Computed values

Compound & Symmetry & Case & Theory & Remark & Work function Φ [eV] \\
\hline
SrHg$_{2}$In$_{2}$ & I4/mmm & (100) facet, 9.1 Å slab & SCAN+rVV10 & - & 3.80 \\
Hf$_{3}$ZrC$_{2}$Sn$_{2}$ & P3m1 & (11$\bar{2}$0) facet, 5.0 Å slab & DFT-PBEsol & - & 3.43 \\
Ir$_{3}$PtGa$_{4}$ & P4/mmm & (110) facet, 6.2 Å slab & DFT-PBEsol & - & 4.96 \\
MgHf$_{2}$C & R$\bar{3}$m & (11$\bar{2}$0) facet, 9.8 Å slab & DFT-HSE06 & - & 3.35 \\
Zr$_{2}$TiPdTe$_{8}$ & - & neutral Ti$_{Zr}$ defect (site 2 of 2) in a sheet, supercell of 36 atoms & DFT (LDA) & doubtful & 5.10 \\
YScPt & P$\bar{6}$2m & (10$\bar{1}$0) facet, 6.1 Å slab & DFT-HSE06 & - & 2.98 \\
Ti3Mo2 & R-3m & (0001) surface, 4.6 Å film & N12 & - & 3.36 \\
YRuO3 & Pnma & (001) surface, 10.2 Å film & DFT-r2SCAN & doubtful: a missing or small moment may come from starting with too little spin, or none & 3.92 \\
Y$_{2}$Zn$_{2}$Al & P4/mbm & (100) facet, 6.9 Å slab & WC & - & 2.20 \\
Mg$_{2}$Rh$_{3}$In & P4/mmm & (101) facet, 11.9 Å slab & MS1 & - & 3.80 \\
Zr8NO2 & - & (10-10) film, about 12 Å thick (on the ordered crystal's own axes), with C for the outermost O & DFT-r2SCAN & - & 3.50 \\
La$_{5}$RuSn$_{2}$ & Pbam & (010) facet, 18.7 Å slab & DFT-HSE06 & - & 2.84 \\
NbPtCu & P$\bar{6}$m2 & (11$\bar{2}$0) facet, 4.3 Å slab & BEEF-vdW & - & 5.03 \\
Pt2NiZn & I4/mmm & (100) surface, 5.8 Å film & DFT-PBEsol & - & 5.23 \\
HfCuSi$_{2}$ & - & thin film exposing the (100) face, ca. 7 Å thick, outermost copper exchanged for silver & DFT-r2SCAN & - & 4.52 \\
Ti$_{5}$Ta & P$\bar{6}$2m & (10$\bar{1}$0) facet, 4.3 Å slab & r2SCAN-L & - & 3.28 \\
Pd$_{7}$In$_{3}$ & C2/m & (110) facet, 7.8 Å slab & MGGAC & - & 4.51 \\
Pd$_{4}$Au$_{3}$ & - & thin film exposing the (001) face, ~10 Å thick ({110} of the parent cubic lattice), outermost Pd replaced by Ag & DFT-PBEsol & - & 4.27 \\
anticotunnite Mg$_{2}$Si & - & (010) facet, 10.4 Å slab & DFT-PBEsol & - & 3.99 \\
MoMnIrSi & F$\bar{4}$3m & (110) facet, 4.2 Å slab & vdW-DF & doubtful & 4.42 \\
RuRh3 & - & (100) film, about 8 Å thick, with Os for the outermost Ru & AM05 & - & 5.03 \\
Zr3CoBi & P21/m & (010) surface, 7.9 Å film & AM05 & - & 3.16 \\
Pd$_{8}$Cu & I4/mmm & (110) facet, 11.5 Å slab & DFT (LDA) & - & 5.41 \\
PdSnSe$_{3}$ & - & isolated sheet & r2SCAN+D3(BJ) & - & 5.24 \\